Calculated properties

According to DFT (PBEsol), Ti2RuZn (P4/mmm, #123) has a formation enthalpy of -0.47 eV per atom.
According to hybrid DFT (HSE06), ordered Sn0.4375Ge0.5625 (P3m1, #156) (remark: without LO-TO splitting) has a top zone-centre optical mode of 267 cm-1.
At the SevenNet-0 (machine-learned potential) level, Rb2BiSbO4 (C2, #5) shows a volume of 22.6 A^3/atom.
According to hybrid DFT (HSE06), Mg3BN3 (P6_3/mmc, #194) (ε_biax = +0.75% in the (0001) plane) (remark: without LO-TO splitting) has a top zone-centre optical mode of 1868 cm-1.
At the MACE-MPA-0 (machine-learned potential) level, Nb5Pt (Cmmm, #65) shows a VRH shear modulus G of 57.52 GPa, an aggregate Young's modulus Y (VRH) of 157.6 GPa, a VRH Poisson's ratio of 0.370, a longitudinal sound speed in the polycrystalline material of 5.197 km s⁻¹, an isotropic aggregate VS of 2.361 km s⁻¹ and a Debye temperature derived from elastic moduli of 304.1 K.
According to DFT (r2SCAN), Cs4Ca2Te3S (Cm, #8) (+3% shear, axes [001] and [010]) has an average nearest-neighbour interatomic distance of 3.190 Å, a minimum first-shell coordination distance d_min of Te of 3.032 Å and a longest Te–neighbour distance in the first coordination sphere of 3.082 Å.
According to DFT (r2SCAN), Cd2Mg2S3Se (Pmm2, #25) (remark: doubtful) has a hole conductivity effective mass (directional harmonic mean) of 0.568 mₑ.
At the DFT (LDA) level, TiNbMoSi5 (P4/mmm, #123) (in the TiNbMoAl5 lattice) shows an electronic density of states near the Fermi level (within about 0.2 eV) of 1.018 states/eV per atom.